First-principles data

At the HSE06 level, an interfacial O vacancy in La-doped HfO2/SiO2 on Si(001) (0.3 Å into the amorphous SiO2 from interface 3, the second interface of SiO2 with HfO2, total charge 0, reaction: the O vacancy + H2 → 2 H on its cations) (remark: one path at one site in one model; not checked against measurements) shows an IS energy referenced to the separated reactants, neutral site and gas-phase H2 of 0.12 eV, a transition-state energy relative to the isolated neutral site and gas-phase H2 of 0.28 eV and a final-state energy on the reaction path, measured from the unreacted neutral site and isolated H2 of -1.05 eV.